With HSE, we obtain for vanadium (V, which isn't a vacancy) on Si's site next to interstitial H in 4H-SiC in P63mc (4H polytype, charge -1, spin 1/2, on the hexagonal site of Si, about Cs symmetry) (remark: a mean over unlike nuclei or directions) a total spin-up minus spin-down population of the C atoms of -0.06 electrons, a total spin-up minus spin-down population of the H atoms of 0.02 electrons, a total spin-up minus spin-down population of the Si atoms of 0.06 electrons and a total spin-up minus spin-down population of the V atoms of 0.99 electrons.